DFT results

[DD-r²SCAN] rutile TiO₂, Hᵢ center, total spin moment of 0 μB in the +1 charge state and 1 μB in the 0 charge state (remark: depends on the cell's size; from an extrapolated curve; such values missed their lab check): Franck–Condon shift dFC in charge state 0, from the geometry of charge state +1 = 0.80 eV, SHR in charge state 0, from the geometry of charge state +1 = 22
[DD-r²SCAN] Si-I, Ge_Si-Siᵢ pair, net magnetization 1 μB (q = +1), 0 μB (q = 0), metastable geometry for q = +1 (remark: it has rearranged away from the named sites; one charge is never the lowest (negative U); such values missed their lab check): Franck–Condon shift dFC in charge state +1, from the geometry of charge state 0 = 0.26 eV, Franck–Condon shift dFC in charge state 0, from the geometry of charge state +1 = 0.32 eV
[HSE06] HfSiO4 in I41/amd, Sn on Hf's site, net spin 1 μB at charge -1 and 0 μB at charge -2 (remark: one charge is never the lowest (negative U); such values missed their lab check): Franck–Condon shift dFC in charge state -1, from the geometry of charge state -2 = 1.28 eV, SHR in charge state -1, from the geometry of charge state -2 = 25, 1D effective phonon energy ħΩ, charge -1, -1/-2 CCD = 44 meV, Franck–Condon shift dFC in charge state -2, from the geometry of charge state -1 = 1.30 eV, SHR in charge state -2, from the geometry of charge state -1 = 27, 1D effective phonon energy ħΩ, charge -2, -1/-2 CCD = 42 meV
[HISS] HfZrO₄ in Pc, Si_Hf-V_O pair, O site, CN = 2 Hf + 1 Zr, ⟨d⟩ = 2.11 Å, M = 0 μB (q = 0) and 1 μB (q = -1), metastable geometry for q = -1 (remark: it has rearranged away from the named sites; such values missed their lab check): Franck–Condon shift dFC in charge state 0, from the geometry of charge state -1 = 0.97 eV, SHR in charge state 0, from the geometry of charge state -1 = 20, 1D effective phonon energy ħΩ, charge 0, 0/-1 CCD = 41 meV, Franck–Condon shift dFC in charge state -1, from the geometry of charge state 0 = 0.91 eV, SHR in charge state -1, from the geometry of charge state 0 = 19, 1D effective phonon energy ħΩ, charge -1, 0/-1 CCD = 41 meV
[HSE06] bixbyite In2O3 in Ia-3, Ru on In's site, on the In site with 6 O neighbours at a mean 2.18 Å, net spin 2 μB at charge +1 and 1 μB at charge 0 (remark: such values missed their lab check): Franck–Condon shift dFC in charge state +1, from the geometry of charge state 0 = 0.73 eV, SHR in charge state +1, from the geometry of charge state 0 = 14, 1D effective phonon energy ħΩ, charge +1, +1/0 CCD = 48 meV, Franck–Condon shift dFC in charge state 0, from the geometry of charge state +1 = 0.73 eV, SHR in charge state 0, from the geometry of charge state +1 = 14, 1D effective phonon energy ħΩ, charge 0, +1/0 CCD = 45 meV
[DD-r²SCAN] rutile SnO₂ in P4₂/mnm, substitutional vanadium on the Sn site, total spin moment of 1 μB in the 0 charge state and 2 μB in the -1 charge state (remark: such values missed their lab check): Franck–Condon shift dFC in charge state 0, from the geometry of charge state -1 = 0.93 eV, SHR in charge state 0, from the geometry of charge state -1 = 13, 1D effective phonon energy ħΩ, charge 0, 0/-1 CCD = 70 meV, Franck–Condon shift dFC in charge state -1, from the geometry of charge state 0 = 0.93 eV, SHR in charge state -1, from the geometry of charge state 0 = 13, 1D effective phonon energy ħΩ, charge -1, 0/-1 CCD = 68 meV
[HISS] monoclinic HfO₂, Ti_Hf-Liᵢ pair, total spin moment of 1 μB in the +2 charge state and 0 μB in the +1 charge state (remark: the same atoms are lower as another defect; such values missed their lab check): Franck–Condon shift dFC in charge state +2, from the geometry of charge state +1 = 1.31 eV, SHR in charge state +2, from the geometry of charge state +1 = 37, 1D effective phonon energy ħΩ, charge +2, +2/+1 CCD = 30 meV, Franck–Condon shift dFC in charge state +1, from the geometry of charge state +2 = 1.43 eV, SHR in charge state +1, from the geometry of charge state +2 = 40, 1D effective phonon energy ħΩ, charge +1, +2/+1 CCD = 31 meV
[HSE06] wurtzite AlN, Cl_N center, total spin moment of 0 μB in the 0 charge state and 1 μB in the -1 charge state (remark: such values missed their lab check): Franck–Condon shift dFC in charge state 0, from the geometry of charge state -1 = 0.78 eV, SHR in charge state 0, from the geometry of charge state -1 = 14, 1D effective phonon energy ħΩ, charge 0, 0/-1 CCD = 46 meV, Franck–Condon shift dFC in charge state -1, from the geometry of charge state 0 = 0.71 eV, SHR in charge state -1, from the geometry of charge state 0 = 13, 1D effective phonon energy ħΩ, charge -1, 0/-1 CCD = 47 meV